DFT results

CH3C(C)CHC(CH2)CH3 on Ru(0001) | rev-vdW-DF2 | net charge of the adsorbed species by Bader analysis: -0.80 e | ΔΦ upon adsorption (1 adsorbate per 1.02 nm²): -0.95 eV | highest-frequency harmonic mode of the adsorbate: 3019 cm^-1
Mo(CH3)F5 on Mo(321) | rev-vdW-DF2 (remark: some starts fell apart, so it may be short-lived) | net charge of the adsorbed species by Bader analysis: -1.82 e | ΔΦ upon adsorption (1 adsorbate per 1.11 nm²): 0.74 eV | highest-frequency harmonic mode of the adsorbate: 2999 cm^-1